DFT results

| Crystal | Space group | Case | Method | Result |
|---|---|---|---|---|
| cubic Au₄NF | P-43m | at 10 GPa | PET-MAD-S 1.6 (machine-learned potential) | lowest ω_opt(Γ) (< 0 if imaginary) 17.09 cm^-1 |
| tetragonal PbTiO₃ | P4mm | +3.6% biaxial strain in the (001) plane, other dimensions held | vdW-DF-C09 | strain-induced change in total energy 35.32 meV atom⁻¹; mean in-plane normal stress in the tension-positive convention 11.49 GPa |
| monoclinic Nb₂TiVSe₈ | C2/m | +1.5% biaxial strain in the (001) plane, other dimensions held | MACE-MPA-0 (machine-learned potential) | strain-induced change in total energy 3.688 meV atom⁻¹; mean in-plane normal stress in the tension-positive convention 1.711 GPa |
| wurtzite SiGe | - | - | r²SCAN+rVV10 | energy per atom referenced to the Pmm2 structure 16.19 meV atom⁻¹ |